AuMg3(11-23) surface (#194) by DFT (r2SCAN) -> work function 3.67 eV
Co3Si (#221) by DFT-PBE -> formation enthalpy -0.25 eV atom⁻¹
MnHfN2 (P2/c) by DFT (r2SCAN) -> V/N 11.5 A^3/atom
Pt10Ni3Nb2 (#12) by DFT-PBE -> V/N 15.0 A^3/atom